Computed values

the aqueous cleavage of the Si-Si bond of Si(SiH3)(OH)2-SiH3 (a cluster model of silicon) by water, 4 further explicit waters, in pure water, direct path with no adduct / PBE0-D3(BJ)/SMD//B3LYP-D4 (remark: this method missed its lab check) / Gibbs free energy barrier at 25 °C (largest rise from the reactants or any preceding minimum): 84.2 kJ mol⁻¹ / log10(k_Eyring/s⁻¹) per bond at 25 °C in pure water: -2.0
anatase TiO2, Cr_Ti, net spin 1 μB at charge +3 and 2 μB at charge +2 / HISS (remark: the same atoms are lower as another defect; the spin is unsure; from an extrapolated curve; such barriers missed their lab check, and real ones can be far lower) / classical electron-capture energy barrier from the crossing of the configuration-coordinate curves, initial charge +3: 1.62 eV
uncovered (10-10) surface of hexagonal wurtzite-type ZnO, ordered monolayer of the phosphonic acid C11H23O3P (R-PO(OH)2 → RPO3H* + H*, R = undec-10-enyl, H* on a surface anion), 3.98 molecules per nm², 2 per cell / rev-vdW-DF2 (remark: this kind of calculation missed its lab check; such tilts were far too large; a proton has passed between the heads, so the equation gives their average form) / avg. tail tilt vs. surface normal: 45 degrees
otherwise H-covered Si(001) with a (2×1) reconstruction, reaction SiCl4(g) → SiCl3* + Cl* (dissociative adsorption) at neighbouring atoms of two dimers in one row (bare Si and bare Si), 2.36 nm² cell / transition-state theory on rev-vdW-DF2//r²SCAN+rVV10 (remark: r2SCAN+rVV10 missed its lab check on barriers) / log rate (base 10, s⁻¹ per free site) with the gas at 1 Torr as the initial state, at 400 °C: 2.5 / log rate (base 10, s⁻¹ per free site) with the gas at 1 Torr as the initial state, at 600 °C: 2.5 / log rate (base 10, s⁻¹ per free site) with the gas at 1 Torr as the initial state, at 800 °C: 2.5 / log rate (base 10, s⁻¹ per free site) with the gas at 1 Torr as the initial state, at 1000 °C: 2.6 / log10 k_ads→TS (k in s⁻¹) at 400 °C: 10.7 / log10 k_ads→TS (k in s⁻¹) at 600 °C: 11.1
homogeneous gas-phase silylation step Al(CH3)2Cl + Si2Cl6 → Al(SiCl3)(CH3)2 + SiCl4 / PW6B95-D3(BJ)//ωB97X-D3(BJ) (remark: not checked against measurements) / activation enthalpy at 298 K relative to the separated reactants on the singlet surface: 122.0 kJ mol⁻¹
amorphous In-Ga-Zn oxide (In:Ga:Zn = 2:1:1), Zn atom (bonded to 4 O; 3.54 Å from the defect) at an O vacancy (charge 0; the missing O was bonded to 3 In and 1 Zn; nearest metals Zn at 1.5 Å, In at 2.1 Å, In at 2.1 Å, In at 2.6 Å and In at 3.5 Å) / r²SCAN (remark: not checked against measurements; a learned potential made the glass; it may ionize in a larger cell; with the core hole its sign may differ) / Zn 1s XPS binding energy shift (initial-state approximation) referenced to the mean of all Zn sites in the defect-free film: -0.20 eV / Zn 1s binding energy shift in the initial-state approximation, relative to the same atom without the defect: 0.18 eV
zircon-type HfSiO4, P_Si-Va_Hf, charge -3, C2v symmetry, local vibrational mode: the 2nd highest of 2 / HSE06 at r²SCAN's lattice (remark: its lab check passed, but had no case like this; may lie within the host's longitudinal optical band) / ν_harm: 1161 cm^-1
low-density amorphous structure of InGaZnO4 at 4.75 grams per cubic centimetre, metal atom (of those within 4 Å) whose 1s level changes most at an O vacancy (charge +2) / r²SCAN ΔSCF (remark: not checked against measurements; a learned potential made the glass; some sites aren't minima in HSE06; some sites include a lasting rearrangement of the glass) / 1σ of the In 3d CLS (N = 13 sites with In as that atom): 0.29 eV
CH3CHCH2* → CH2CHCH2* + H* on the Al-terminated NiAl(100) surface / r²SCAN+rVV10//rev-vdW-DF2 (remark: not checked against measurements) / reaction energy relative to isolated adsorbed species, without coadsorbate interactions: -0.35 eV
amorphous phase of Al3O3N, one N2 molecule, at one cell's bottleneck, in a ring of 5 Al, 2 N and 3 O atoms, centred 2.01 Å from the nearest atom of the undisturbed glass, closest contact N to O 2.15 Å / PBE0-D3(BJ) on r²SCAN+rVV10 geometries (remark: not checked against measurements; a learned potential made the glass; bonds of the glass change; for the intact gas, which may also react with the glass; the gas is partly an ion, which semilocal DFT favours; a lower path may be missing) / activation energy of permeability (peak of the lowest-barrier path across the glass, gas-phase reference): 5.52 eV / E_a for diffusion (highest transition state on the easiest route through the glass vs. the most stable site): 3.41 eV
β-Ga2O3, Be_Ga-S_O, charge +1, on the Ga site with 4 O at 1.84 to 1.87 Å and the O site with 3 Ga at 1.84 to 1.94 Å, atom: O with 1 S at 1.71 Å and 2 Ga at 1.93 to 2.12 Å, 1.7 Å from the defect / HSE06 ΔSCF on r²SCAN geometries (remark: such values missed their lab check) / O 1s XPS chemical shift vs. the equivalent site in the defect-free crystal: 2.09 eV / O 1s core-level shift with respect to the site-averaged pristine bulk value: 1.86 eV
a-In–Ga–Zn–O with cation ratio In:Ga:Zn = 5:1:3, O atom (bonded to 2 In and 2 Zn; 2.65 Å from the defect) at an O vacancy holding two H (charge 0; as two H on metals; the missing O was bonded to 2 In, 1 Ga and 1 Zn; nearest metals Zn at 2.1 Å, Ga at 2.1 Å, In at 2.2 Å, In at 2.3 Å and In at 3.4 Å) / HSE06 on r²SCAN geometries (remark: such values missed their lab check; a learned potential made the glass) / ¹⁷O quadrupolar coupling constant C_Q: 2.33 MHz
a-In–Ga–Zn–O with cation ratio In:Ga:Zn = 4:1:1, In atom (bonded to 6 O; 3.87 Å from the defect) at an O vacancy holding one H (charge -1; as H on metal; the missing O was bonded to 4 In; nearest metals In at 1.9 Å, In at 1.9 Å, In at 2.2 Å, In at 2.7 Å and In at 3.9 Å) / HSE06 on r²SCAN geometries (remark: such values missed their lab check, which had only other elements; a learned potential made the glass; it may ionize in a larger cell; metals trap two of the electrons, and in HSE06 such forms are almost never as stable as charge +1) / ¹¹⁵In quadrupolar coupling constant C_Q: -202 MHz
thermal ALD of Mo on Mo(110) from MoH2(EtCp)2, then NH3, then H2, doses: 10 Pa for 2 s then 100 Pa for 10 s then 100 Pa for 10 s, with 5 s purges / a mean-field microkinetic model on rev-vdW-DF2 (worse than guessing on published processes) (remark: this model missed its lab check; the precursor already loosens a ligand as it lands; the model has no sink for the precursor's carbon, so any that stays limits growth; no growth of Mo, with solid C favoured; that may be false, as this functional puts deposition too far uphill) / net Mo gain per ALD cycle at a substrate temperature of 200 °C: 0.00 atoms/nm²
first transition state in the aqueous cleavage of the Si-N bond of Si(NHSiH3)2F-NHSiH3 (a cluster model of silicon nitride) by acetic acid, 3 further explicit waters, etchant at 1 mol/L, associative path; at this point: Si-O forms / ωB97M-V/SMD//B3LYP-D4 / WBI of the Si–N bond to the leaving group: 0.58 / q_IAO(central Si): 1.84 e / charge of the departing N atom in the intrinsic atomic orbital basis: -0.99 e / Si-O Wiberg bond order (forming bond): 0.10
grain boundary diffusion of In along the Σ5 (310)[001] symmetric tilt grain boundary in fcc Rh / GGA-PBEsol (remark: the same calculation in r2SCAN missed its lab check; may depend on the cell's width) / activation energy for migration of the In interstitial or interstitialcy along [001]: 1.07 eV / activation energy for migration of the In interstitial or interstitialcy along [1-30]: 1.35 eV
a-InZnO (In:Zn = 1:3), Zn atom (bonded to 4 O; 3.43 Å from the defect) at an O vacancy holding one H (charge -1; as H on metal; the missing O was bonded to 2 In and 2 Zn; nearest metals Zn at 1.9 Å, In at 1.9 Å, Zn at 2.1 Å, In at 2.4 Å and Zn at 2.7 Å) / LAK on r²SCAN geometries (remark: such values missed their lab check; a learned potential made the glass; it may ionize in a larger cell; metals trap two of the electrons, and in HSE06 such forms are almost never as stable as charge +1) / QCC C_Q for Zn-67: -32.1 MHz
pristine α-Al2O3(1-102), surface Al atom (bonded to 5 O, and to S of the adsorbate; 0.2 Å below the adsorbate-free surface's top heavy atom) beside intact adsorbed EtSH, coverage 0.82 per nm² / r²SCAN on r²SCAN+rVV10 geometries (remark: at best metastable, as a reacted form is lower) / ground-state Bader charge of Al: 2.49 e / q_Bader(Al) with the core hole (hole charge included): 2.82 e
H in place of one Pt atom in the top plane of the Pt(111) surface, H sits at the side of the vacancy, whose formation is included / BEEF-vdW on rescaled rev-vdW-DF2 geometries (remark: the same calculation in rev-vdW-DF2 missed its lab check on pure metals) / substitution energy of H for Pt, H from gaseous ½ H2, Pt returned to solid Pt: 0.53 eV / seg. energy (ref. like site at depth 4.6 Å, negative favors this site): -0.24 eV
amorphous In-Ga oxide (In:Ga = 2:1), Ga atom (bonded to 4 O; 3.66 Å from the defect) at an O vacancy (charge +2; the missing O was bonded to 1 In and 2 Ga; nearest metals Ga at 2.1 Å, Ga at 2.2 Å, In at 2.3 Å, Ga at 3.2 Å and In at 3.5 Å) / r²SCAN (remark: such values missed their lab check; a learned potential made the glass) / ⁷¹Ga NMR quadrupolar coupling parameter C_Q: -21.8 MHz / asymmetry η_Q of the quadrupole coupling tensor: 0.79
amorphous phase of ZnSnO3, reaction Zn-O + NH3 → Zn-NH2 + H-O of one molecule with one Zn-O bond, at one 2.09 Å bond picked as typical, with the attacked Zn bonded to 4 O, and the leaving O to 2 Sn and 1 Zn at angles of 95° and 140° to the bond, with the molecule beside it, before it reacts / r²SCAN+rVV10 (remark: a learned potential made the glass; other bonds change too) / net charge on the attacked Zn by Bader partitioning: 1.30 e / Bader charge of the leaving oxygen: -1.29 e / Bader charge on the N atom of the molecule: -1.35 e / net Bader charge on the transferring H: 0.48 e
bixbyite In2O3 in Ia-3, Mo on In's site next to a vacancy of In, charge +1, spin 1/2, on the In site with 6 O at a mean 2.18 Å and the In site with 6 O at a mean 2.19 Å, about C1 symmetry, nucleus: In with 6 O at 2.07 to 2.30 Å, 2.3 Å from the atom with the most spin / HSE (remark: this charge is never the stable one; the isotropic part lacks core polarization) / principal ¹¹⁵In hyperfine coupling constant of smallest magnitude: -144 MHz / ¹¹⁵In A-tensor principal component (middle in magnitude): -146 MHz / largest-magnitude principal value of the ¹¹⁵In hyperfine tensor: -150 MHz
hexagonal Re in P63/mmc, unsupported 1.91-nm-thick nanosheet with (10-10) faces, made, 16 atomic layers, both faces Re-terminated and cut 0.80 Å above the next layer, 300 K, current along [1-210] / RPBE on rescaled r²SCAN geometries (remark: not checked against measurements) / ballistic conductance per unit width for a Fermi level shift of -0.2 eV: 26.1 G₀/nm / ballistic conductance per unit width for a Fermi level shift of -0.1 eV: 25.9 G₀/nm / ballistic conductance per unit width for a Fermi level shift of +0.1 eV: 25.4 G₀/nm / ballistic conductance per unit width for a Fermi level shift of +0.2 eV: 25.8 G₀/nm
AbBcA BaCcB → AbBcA CbAaC slide of an α-In2Se3-type In2S3 bilayer, upper layer fourfold side up, lower fourfold side down, under a vertical pressure of 8 GPa, sites lettered from the bottom, anions in capitals / optB86b-vdW (remark: not checked against measurements; a layer's own planes slip at some shifts, so it may keep its form only by symmetry) / lattice parameter fixed to that of the isolated monolayer: 3.882 Å / change in the electrostatic potential step (top vacuum minus bottom vacuum): -59.2 mV / 2D switchable OOP polarization (half the absolute change in dipole moment per area): 0.262 pC/m
conversion of adsorbed H2O to adsorbed OH plus adsorbed hydrogen on Ru(10-15) covered beforehand by 1.2 DMPD per nm², 1.69 nm² cell, dmpd: 2,4-dimethylpentadienyl / rev-vdW-DF2 (remark: this method missed its lab check on clean surfaces' barriers) / E_a from the adsorbed reactant: 0.58 eV / activation barrier for the back reaction starting from separately adsorbed products: 1.34 eV
tetragonal rutile SnO2, N_O-Zn_Sn, charge 0, spin 1/2, about C1 symmetry, nucleus: N with 1 O at 1.34 Å and 2 Sn at 2.16 to 2.17 Å, part of the defect and with the most spin / DD-PBE0 on HSE06 geometries (remark: the sign means little, as η is near 1) / quadrupolar coupling constant C_Q for nitrogen-14: 4.02 MHz
N on O's site near the interface of Al2O3 on Al0.25Ga0.75N(0001), 1.0 Å into the amorphous Al2O3 from interface 1, the Ga face, (0001), of Al0.25Ga0.75N against Al2O3, at a site bonded to 2 Al + 1 Ga / r²SCAN (remark: one site in one model; a nearby site is lower; a lower state of another sort isn't counted; includes a wider rearrangement of the stack; not converged with the cell's size; the same calculation in HSE06 missed its lab check) / effective electron correlation energy, U_eff, of the defect in charge state +3: 0.40 eV / effective electron correlation energy, U_eff, of the defect in charge state +2: 0.79 eV
bixbyite Y2O3, Va_O-Va_Y, charge 0, spin 1/2, on the Y site with 6 O at a mean 2.28 Å, about C1 symmetry, nucleus: Y with 6 O at 2.19 to 2.32 Å, 2.28 Å from the atom with the most spin / DD-PBE0 on HSE06 geometries (remark: this charge is never the stable one; the isotropic part lacks core polarization) / ⁸⁹Y isotropic hyperfine coupling constant: 7.62 MHz / Y-89 axial HFCC b (A∥ = a_iso + 2b): 0.20 MHz
zero-bias junction of FE Hf0.5Zr0.5O2(001) (Pca2_1) with C-terminated TaC(111) on both sides, 8 cation planes thick, ordered alloy, rock-salt TaC strained to fit the film, single domain, polarization counted from cubic fluorite / TASK on r²SCAN+rVV10 geometries (remark: the same calculation in HSE06 missed its lab check; an electrode reconstructed; an interface reacted) / hole barrier Φ_h at the interface with positive bound polarization charge: 2.35 eV
a-In–Ga–Zn–O with cation ratio In:Ga:Zn = 2:1:2, Zn atom (bonded to 4 O at 1.92 to 2.03 Å), defect-free, quenched sample 6 / r²SCAN (remark: such values missed their lab check; a learned potential made the glass) / QCC C_Q for Zn-67: -17.5 MHz / asymmetry η_Q of the quadrupole coupling tensor: 0.54
substitutional P on Mo sites at the MoSi2(110)/TaN(0001) interface (tetragonal MoSi2, N-terminated WC-type TaN), one solute atom per 0.71 nm², matched at 4:9 surface cells, rotated by 0.1°, TaN strained by 2.8% and 2.5% / RPBE (remark: the same calculation in r2SCAN missed its lab check; an idealized interface, with no sites tried inside the TaN; the fracture surfaces are metastable) / free-surface minus interface segregation energy per solute atom (Rice-Wang, negative = embrittling), with the solute on the TaN fracture surface: -1.67 eV
gaseous AlH2(SMe), name: dihydrido(methanethiolato)aluminium / G0W0@ωB97X-D3(BJ)//ωB97X-D3(BJ) (remark: not checked against measurements) / BE of occupied level 2 (levels counted from the highest, degeneracies grouped): 10.6 eV / BE of occupied level 3 (levels counted from the highest, degeneracies grouped): 11.5 eV / BE of occupied level 4 (levels counted from the highest, degeneracies grouped): 12.8 eV / BE of occupied level 5 (levels counted from the highest, degeneracies grouped): 14.2 eV / BE of occupied level 6 (levels counted from the highest, degeneracies grouped): 15.1 eV / BE of occupied level 7 (levels counted from the highest, degeneracies grouped): 15.6 eV